Calculated properties

clean Rh(111), surface Rh atom (bonded to 9 Rh, and to N of the adsorbate; 0.1 Å above the adsorbate-free surface's top heavy atom; one of 3 alike) beside intact adsorbed benzotriazole, surface coverage 1.01 nm⁻² | r2SCAN ΔSCF on r2SCAN+rVV10 geometries (remark: its lab check passed, but had no case like this) | Rh 3d5/2 core-level binding energy relative to EF (calibrated against one experimental peak): 306.96 eV | XPS chemical shift of Rh 3d5/2 from the substrate component: -0.26 eV | initial-state contribution to the substrate-referenced rhodium 3d5/2 binding-energy shift: -0.38 eV | core-hole screening contribution to the Rh 3d5/2 BE shift relative to the substrate signal: 0.12 eV